| formula | space group | case | method | mean-field Néel temperature by the fit to orders in HSE06 [K] | Curie-Weiss temperature by the fit to orders in HSE06 [K] | magnon bandwidth by the fit to orders in HSE06 [meV] | magnon speed by the fit to orders in HSE06 [km/s] |
|---|---|---|---|---|---|---|---|
| Ba3CrO5 | I4/mcm | transition: Néel | HSE06 fit to orders | 5 | -2 | 2 | 0.85 |
| AgTiF₆ | #2 | transition: Néel | HSE06 fit to orders | 9 | -9 | 5 | 3.7 |
| calcite-type FeBO3 | R-3c | transition: Néel | HSE06 fit to orders | 371 | -405 | 39 | 14.3 |
| orthorhombic CaVO₃ | #62 | transition: Néel | HSE06 fit to orders | 162 | -107 | 98 | 40.4 |
| Ba₂CuTeO₆ | #139 | transition: Néel | HSE06 fit to orders | 78 | -67 | 43 | 24.2 |